crystal	symmetry	case	method	lowest q = 0 optical phonon frequency ν_opt (minus sign if imaginary) [cm^-1]	mean clamped-ion dielectric constant	isotropically averaged refractive index n(λ → ∞)
H4PbNCl3	R3, no. 146	pressurized to 8 GPa	PBEsol	55.37	4.178	2.044
Zr3GeO8	I-42m, no. 121	+1.5% shear deformation between [001] and [110]	r2SCAN	133.5	4.783	2.187